DFT results

SevenNet-l3i5+D3(BJ) (machine-learned potential) predicts that C₂₄H₁₅F₆O₈SbS₈ [P1̄, no. 2] has a lowest optical phonon at the zone centre (negative if imaginary) of -707.1 cm⁻¹. SevenNet-0 (machine-learned potential) predicts that L10 FeNi [P4/mmm] (at 8 GPa) has a lowest optical phonon at the zone centre (negative if imaginary) of 193.1 cm⁻¹. PET-OMAD-S (machine-learned potential) predicts that Ta₂NbW₂Si₄ [C2/m, no. 12] has a lowest optical phonon at the zone centre (negative if imaginary) of 70.92 cm⁻¹. SevenNet-l3i5 (machine-learned potential) gives La₄PdAg₃ [Pmm2, no. 25] a lowest optical phonon at the zone centre (negative if imaginary) of 25.36 cm⁻¹. DFT (PBEsol) gives Ni₉ZnAs₂ [P4/mmm, no. 123] a lowest optical phonon at the zone centre (negative if imaginary) of 92.27 cm⁻¹. PET-OMat-S (machine-learned potential) gives CaNb2In4 [I4/mmm] a lowest optical phonon at the zone centre (negative if imaginary) of 68.98 cm⁻¹. PET-OMAD-S (machine-learned potential) gives NbVO5 [Cc] a lowest optical phonon at the zone centre (negative if imaginary) of 118.8 cm⁻¹. PET-OMat-S (machine-learned potential) gives Sc4TiAsTe2 [P2/m] (remark: not the ground state) a lowest optical phonon at the zone centre (negative if imaginary) of -74.40 cm⁻¹. DFT (PBEsol) predicts that MnHfSb₂ [P3̄m1, no. 164] has a lowest optical phonon at the zone centre (negative if imaginary) of 137.6 cm⁻¹. SevenNet-l3i5+D3(BJ) (machine-learned potential) predicts that ZrTe2O6 [P-3m1] has a lowest optical phonon at the zone centre (negative if imaginary) of -111.6 cm⁻¹. PET-OMat-S (machine-learned potential) gives LuNiPb [P63mc] a lowest optical phonon at the zone centre (negative if imaginary) of 78.24 cm⁻¹. PET-OMAD-S+D3(BJ) (machine-learned potential) predicts that monoclinic CBr₄ [C2/c, no. 15] (at 4 GPa) has a lowest optical phonon at the zone centre (negative if imaginary) of 16.88 cm⁻¹. PET-MAD-S 1.6 (machine-learned potential) gives Tl2S5 [C2/m] a lowest optical phonon at the zone centre (negative if imaginary) of -197.1 cm⁻¹. DFT (PBEsol) predicts that Ta4WCr3N4 [Amm2] has a lowest optical phonon at the zone centre (negative if imaginary) of 107.7 cm⁻¹. DFT (PBEsol) gives NaBaPbNbO6 [F-43m] a lowest optical phonon at the zone centre (negative if imaginary) of -110.0 cm⁻¹. DFT (PBEsol) predicts that Mg₂ZnSnO₄ [C2/m, no. 12] (remark: doubtful: it relaxed to a cell whose proportions differ from the given one's by over 8%) has a lowest optical phonon at the zone centre (negative if imaginary) of -89.13 cm⁻¹, an onset of strong absorption (10 per μm) of 1.494 eV, a reflectance at 589 nm of 20.25 %, a refractive index at 589 nm of 2.522, an extinction coefficient at 589 nm of 0.495 and a refractive index at 193 nm of 1.855. DFT (PBEsol) gives SrAgGe₃ [I4mm, no. 107] a lowest optical phonon at the zone centre (negative if imaginary) of 72.02 cm⁻¹. DFT (PBEsol) gives an isolated sheet of SnSiS₂Se₂ a lowest optical phonon at the zone centre (negative if imaginary) of 96.70 cm⁻¹. MACE-MPA-0 (machine-learned potential) predicts that Bi2RuNiO6 [P4/mmm] has a lowest optical phonon at the zone centre (negative if imaginary) of -292.2 cm⁻¹. DFT-LDA predicts that LaSH [P6̄m2, no. 187] has a lowest optical phonon at the zone centre (negative if imaginary) of 213.0 cm⁻¹. DFT (PBEsol) predicts that BaZrSn₂O₇ [C2, no. 5] has a lowest optical phonon at the zone centre (negative if imaginary) of -52.57 cm⁻¹, a mean electronic relative permittivity of 4.187 and a long-wavelength refractive index (mean over directions) of 2.046. SevenNet-l3i5 (machine-learned potential) predicts that CoIrSi [P6₃/mmc, no. 194] has a lowest optical phonon at the zone centre (negative if imaginary) of -86.66 cm⁻¹. PET-OMat-S (machine-learned potential) predicts that Pt5CuSi [P4/mmm] has a lowest optical phonon at the zone centre (negative if imaginary) of 56.91 cm⁻¹. PET-MAD-S 1.6+D3(BJ) (machine-learned potential) gives CClN [I4mm, no. 107] a lowest optical phonon at the zone centre (negative if imaginary) of 119.2 cm⁻¹. DFT (PBEsol) gives CaP₂S₄ [I4/m, no. 87] a lowest optical phonon at the zone centre (negative if imaginary) of -190.4 cm⁻¹. GFN1-xTB (tight binding) gives Cu4CdHgI8 [Amm2] a lowest optical phonon at the zone centre (negative if imaginary) of 34.60 cm⁻¹. MACE-MPA-0 (machine-learned potential) predicts that CoAg₅ [P4/mmm, no. 123] has a lowest optical phonon at the zone centre (negative if imaginary) of 51.22 cm⁻¹. rVV10 predicts that NbCo₂Fe [P4/mmm, no. 123] (remark: not the ground state) has a lowest optical phonon at the zone centre (negative if imaginary) of 154.0 cm⁻¹. PET-OMat-S (machine-learned potential) gives RbPbI₃ [R3̄c, no. 167] a lowest optical phonon at the zone centre (negative if imaginary) of -29.67 cm⁻¹. PET-OMat-S (machine-learned potential) predicts that Co₃Cu₃Sn₂ [Amm2, no. 38] has a lowest optical phonon at the zone centre (negative if imaginary) of 84.79 cm⁻¹. PET-OMat-S (machine-learned potential) gives CuSnSiP3 [Cm] a lowest optical phonon at the zone centre (negative if imaginary) of 53.59 cm⁻¹. HSE06 hybrid DFT gives LaCuAuGa2 [I-4m2] a lowest optical phonon at the zone centre (negative if imaginary) of 21.31 cm⁻¹.